DFT results

compound & space group & functional & result \\
\hline
C7H15NO10Zn & P-1 & r2SCAN+rVV10 & electric field gradient Vzz at N -7.30 ×10²¹ V/m²; EFG asymmetry (N) 0.18; magnitude of CQ(N) 3.61 MHz; highest N NQR frequency 2.87 MHz; electric field gradient Vzz at Zn -2.13 ×10²¹ V/m²; EFG asymmetry (Zn) 0.74 \\
NiMnTe₄ & #10 & r2SCAN+rVV10 & absolute value of the spin moment μS at the Ni site (SOC included) 0.20 μ_B; absolute value of the spin moment μS at the Mn site (SOC included) 3.64 μ_B; total ms (with SOC) 3.35 μB per formula unit \\